DFT results

## BaCa2As2O8 (space group R-3), neutral missing O atom (v_O) (2-fold site), 26-atom cell, from the pure elements
SCAN+rVV10 results
remark: doubtful: it includes the strain energy of another functional's geometry
defect formation energy: 2.91 eV

## Ta2MoCo9 (space group P-3m1), neutral missing Co atom (v_Co) (next to 8 Co, 1 Mo and 3 Ta), 36-atom cell, from the pure elements
r2SCAN results
defect formation energy: 1.88 eV

## Zn3Al (space group P4/mmm), neutral missing Al atom (v_Al), 32-atom cell, Al-rich
BLYP results
remark: doubtful: it includes the strain energy of another functional's geometry
defect formation energy: -0.63 eV

## TiSi3O8 (space group Pmmm), neutral missing O atom (v_O) (site 4 of 4), 36-atom cell, from the pure elements
TPSS results
remark: doubtful: it includes the strain energy of another functional's geometry
defect formation energy: 4.98 eV

## CdHg2S3 (space group Cm), neutral missing Hg atom (v_Hg), 30-atom cell, from the pure elements
MACE-MPA-0 (machine-learned potential) results
defect formation energy: 1.81 eV

## Co4NiCu3 (space group R-3m), neutral missing Ni atom (v_Ni), 32-atom cell, from the pure elements
LDA results
remark: doubtful: it includes the strain energy of another functional's geometry
defect formation energy: 1.84 eV

## Pb2Sn4Se5Te (space group P3m1), neutral native Pb interstitial (Pb_i), 36-atom cell, from the pure elements
r2SCAN+SOC results
remark: doubtful: it includes the strain energy of another functional's geometry
defect formation energy: 1.88 eV

## TiNbMo2Al12 (space group I4/mmm), neutral missing Mo atom (v_Mo), 32-atom cell, from the pure elements
WC results
remark: doubtful: it includes the strain energy of another functional's geometry
defect formation energy: 1.47 eV

## EuRhAl4Si2 (space group P4/mmm), neutral Rh antisite on the Si site (Rh_Si), 32-atom cell, from the pure elements
HSE06 results
remark: doubtful: it includes the strain energy of another functional's geometry
defect formation energy: -1.41 eV

## Mg3AgZn8 (space group P3m1), neutral Mg vacancy (next to 3 Ag, 1 Mg and 12 Zn), 36-atom cell, from the pure elements
BEEF-vdW results
defect formation energy: 0.96 eV

## FePt2Ga (space group I4/mmm), neutral Ga antisite on the Fe site (Ga_Fe), 32-atom cell, from the pure elements
PET-OMat-S (machine-learned potential) results
defect formation energy: -0.42 eV

## Ca2YAu3 (space group Cmmm), neutral missing Ca atom (v_Ca), 24-atom cell, from the pure elements
r2SCAN+SOC results
remark: doubtful: it includes the strain energy of another functional's geometry
defect formation energy: 1.62 eV

## Ga4Al4As7Sb (space group Cm), neutral Al vacancy (site 4 of 4), 32-atom cell, from the pure elements
MACE-MPA-0 (machine-learned potential) results
defect formation energy: 3.05 eV

## Sr2CaAl9 (space group R-3m), neutral missing Al atom (v_Al) (site 3 of 3), 48-atom cell, from the pure elements
MS-B86bl results
remark: doubtful: it includes the strain energy of another functional's geometry
defect formation energy: 0.88 eV

## Cd2Zn3S2Se3 (space group Cm), neutral missing Zn atom (v_Zn) (next to 3 S and 1 Se), 30-atom cell, from the pure elements
PBEsol results
defect formation energy: 3.58 eV

## Co2PtNi3 (space group Amm2), neutral Ni vacancy (next to 4 Co, 6 Ni and 2 Pt), 36-atom cell, from the pure elements
r2SCAN results
defect formation energy: 1.25 eV

## Mo9Pt2Ag (space group P2/m), neutral Ag antisite on the Pt site (Ag_Pt), 24-atom cell, from the pure elements
HSE06 results
remark: doubtful: it includes the strain energy of another functional's geometry
defect formation energy: 2.28 eV

## CaIn5O8 (space group F-43m), neutral missing Ca atom (v_Ca), 56-atom cell, from the pure elements
r2SCAN results
remark: doubtful
defect formation energy: 4.72 eV

## CuInTe2 (space group R3m), neutral Te antisite on the In site (Te_In), 28-atom cell, from the pure elements
LDA results
remark: doubtful: it includes the strain energy of another functional's geometry
defect formation energy: 1.59 eV

## TiNbO4 (space group Pmma), neutral missing Nb atom (v_Nb), 24-atom cell, from the pure elements
r2SCAN results
defect formation energy: 5.00 eV

## GeSi5 (space group P2), neutral Ge vacancy, 48-atom cell, Ge-rich
PET-OMat-S (machine-learned potential) results
defect formation energy: 3.52 eV

## SrSb2Se4 (space group Fdd2), neutral Sb-on-Sr antisite, 28-atom cell, from the pure elements
r2SCAN results
defect formation energy: 5.06 eV

## MgPt2Pd8 (space group P-1), neutral Pd vacancy (site 4 of 4), 33-atom cell, from the pure elements
BEEF-vdW results
remark: doubtful: it includes the strain energy of another functional's geometry
defect formation energy: 1.03 eV

## In3S4 (space group P-1), neutral missing S atom (v_S) (4-fold site), 35-atom cell, In-rich
r2SCAN+D3(BJ) results
defect formation energy: 0.61 eV